Computed values

Crystal  Symmetry  Case  Method  Remark  ΔEf [eV]
GaAlAs₂  R3m  neutral vacant As site (next to 4 Ga), 32-atom supercell, elemental reference states  MACE-MPA-0 (machine-learned potential)  -  2.79
La5YO9  P3m1  neutral La vacancy (site 5 of 5), 45-atom cell, from the pure elements  PBEsol  doubtful: it includes the strain energy of another functional's geometry  12.39
AlBN₂  P4̄m2  neutral vacant Al site, 64-atom supercell, elemental reference states  PBEsol+D3  doubtful: it includes the strain energy of another functional's geometry  7.13
ZrTa₂C₃  P3̄m1  neutral vacant C site (site 3 of 4), 36-atom supercell, elemental reference states  PET-MAD-S 1.6 (machine-learned potential)  -  1.43
scheelite-type lutetium orthovanadate  -  neutral H at an interstitial site, 24-atom supercell, elemental reference states  PBE  -  0.78
AuCuAl4  I422  neutral Cu-on-Al antisite, 24-atom cell, from the pure elements  PBEsol  -  0.57
copper thiochromite  I4₁/amd  neutral vacant Cu site, 28-atom supercell, elemental reference states  PBEsol  doubtful: it includes the strain energy of another functional's geometry  1.43
InGaO3  R3c  neutral Ga-on-In antisite, 40-atom cell, from the pure elements  PBEsol  -  -0.51
AgCuNiAl  F-43m  neutral Ag-on-Cu antisite, 32-atom cell, from the pure elements  PBE  -  0.43
tungsten diphosphide  Cmc2₁  neutral vacant P site (5-fold site), 36-atom host supercell, P-rich regime  WC  doubtful: it includes the strain energy of another functional's geometry  3.60
HfTi4N5  R-3m  neutral Ti-on-Hf antisite, 40-atom cell, from the pure elements  r2SCAN+SOC  doubtful: it includes the strain energy of another functional's geometry  -0.34
HfZrTi₄N₆  C2/m  neutral vacant N site (next to 1 Hf, 3 Ti and 2 Zr), 24-atom supercell, elemental reference states  r2SCAN+SOC  doubtful: it includes the strain energy of another functional's geometry  3.19
NdLaTe₆  -  neutral vacant Te site (next to 2 Nd and 4 Te) in a sheet, 32-atom supercell, elemental reference states  PET-OMat-S (machine-learned potential)  -  0.54
zirconium ditelluride  P3̄m1  neutral vacant Te site, 27-atom host supercell, Zr-rich regime  PBE+D3(BJ)  -  1.53
palladium silicide  P31m  neutral H at an interstitial site, 27-atom host supercell, Si-rich regime  PBEsol  -  0.56
Ti4TaNb2Al9  Pmmm  neutral Ta-on-Nb antisite (site 1 of 2), 32-atom cell, from the pure elements  LDA  -  0.14